reaction Ni(Me-amd)2* → Ni(CH3NC(CH3)NCH2)(Me-amd)* + H* on Al/Ni-terminated NiAl(110), Me-amd: N,N'-dimethylacetamidinate by r2SCAN+rVV10//rev-vdW-DF2 (remark: this method puts whole depositions too far uphill) -> reaction energy for separately adsorbed reactants and products 0.07 eV
dissociation of adsorbed CH2C into CHC* and H* on Si-terminated TaSi2(10-12) by optB88-vdW//rev-vdW-DF2 (remark: not checked against measurements) -> reaction energy for separately adsorbed reactants and products -0.02 eV
reaction AlH2(Me-amd)* → AlH(Me-amd)* + H* on Al-terminated RuAl(100), Me-amd: N,N'-dimethylacetamidinate by optB88-vdW//rev-vdW-DF2 (remark: this method puts whole depositions too far uphill) -> reaction energy for separately adsorbed reactants and products 0.52 eV
amorphous Si3N4 with 4.3 NH2 and 4.3 NH per nm², reaction N-H* + Ru(tmm)(CO)3 → N-Ru(CO)3(tmm·H)* (Ru(tmm)(CO)3 = tricarbonyl(trimethylenemethane)ruthenium) at a full inhibitor layer of hexafluoroacetylacetone (enol) (bound by Hhfac + NH2* → C5HO2F6* + NH3; 1.7 per nm²), 1.16 nm² cell by r2SCAN+rVV10 (remark: not checked against measurements; its edge-sharing tetrahedra may be unusually reactive; one patch of a glass that a learned potential made; the slab has a lower form) -> ΔE, separated reactants → adsorbed products 0.97 eV